First-principles data

gallium bismuthide in Fm-3m, #225 by PBEsol -> volume per atom 25.5 Å³/atom